Computed values

PET-OMat-S (machine-learned potential) gives a neutral V_{Se} center (site 3 of 6) in magnesium cadmium zinc selenide (MgCd3Zn2Se6) (space group P3m1) (48-atom supercell, referenced to the pure elements) a ΔEf of 2.7 eV.
DFT-PBEsol gives As2 Cs1 O8 Ta1 (space group C2/m) a ΔHf of -1.9 eV atom⁻¹.
r²SCAN+SOC predicts that the (100) face of Pd4AuIn intermetallic (space group C2/m) (film 4.2 angstroms in thickness) (remark: doubtful: it includes the strain energy of another functional's geometry) has a surface energy of 1.6 J/m^2.
PET-OMat-S (machine-learned potential) gives Sc4MgZnGa2 intermetallic (space group P4/mmm) a mean atomic volume of 20 A^3/atom.